Au(001)–Ta-ended Ta₂B(001) interface by r2SCAN+rVV10 => work of separation 4.37 J m-2, Wad (capped at 2γ_metal) 2.79 J m-2, contact angle 0 deg, interlayer distance at the interface 2.14 Å
GaGeS bilayer by r2SCAN+rVV10 (remark: this method failed a lab check: work of separation) => work of separation 0.256 J m-2
MoS₂(0001) (P6₃/mmc)/4H SiC(0001)A by r2SCAN+rVV10 => work of separation 1.12 J m-2, min. cross-interface atomic distance 2.35 Å, interfacial dipole step Δ_dip 1.21 eV
Pt(111)–BeAl₂O₄(101) interface by r2SCAN+rVV10 (remark: this method failed a lab check: a work of adhesion's change between two substrates) => work of separation 1.16 J m-2, Wad (capped at 2γ_metal) 1.16 J m-2, contact angle 117 deg
Mg(0001) on ScB2(10−11) (aluminium diboride structure) by r2SCAN+rVV10 => work of separation 1.81 J m-2, Wad (capped at 2γ_metal) 1.33 J m-2, contact angle 0 deg, interlayer distance at the interface 1.98 Å
Ba₂BiSbO₆(0001) (R3̄)/HfS₂(0001) (P3̄m1) by r2SCAN+rVV10 => work of separation 0.31 J m-2, smallest cross-interface atomic separation 3.23 Å, interface dipole (ID) -1.12 eV
CaGe₂O₅(100) (P1̄)/ScAl₃N₄(010) (Cm) [wurtzite (11-20)] by r2SCAN+rVV10 => work of separation 1.77 J m-2, smallest cross-interface atomic separation 1.76 Å, interface dipole (ID) 1.58 eV
AlB₂(101̄1) (P6/mmm)/BaTiO₃(100) (Amm2) by r2SCAN+rVV10 (remark: this method failed a lab check: work of separation) => work of separation 1.49 J m-2